Calculated properties

tetragonal Sc<sub>4</sub>Zr [I4/m] | hybrid DFT (HSE06) | calculated band gap 0.00 eV
rhombohedral Sb<sub>2</sub>S<sub>2</sub>Te [R-3m] | rev-vdW-DF2 | shear modulus (Hill average) 22.37 GPa | Young's modulus (Hill average) 55.44 GPa | elastic constant C11 82.52 GPa | elastic constant C12 28.55 GPa | elastic constant C13 20.95 GPa